First-principles data

| Compound | Space group | Functional | Lowest zone-center optical phonon frequency (negative if imaginary) [1/cm] |
|---|---|---|---|
| Co2NiRuAl4 | Pmm2 | PBEsol | 133.9 |
| ordered Cu2CaSi0.5Ge0.5S4 | Amm2 | SevenNet-l3i5 (machine-learned potential) | 39.96 |
| NaMoGa2F6 | Fm-3m | PBEsol | -113.9 |
| BaFeN3 | Pmc21 | PET-OMat-S (machine-learned potential) | -59.44 |